1. CsRb2Bi2Ta3O12 (R-3m): r²SCAN net moment 0.00 μB per atom
2. CaYSi2Te6 (P-1): r²SCAN+rVV10 net moment 0.00 μB per atom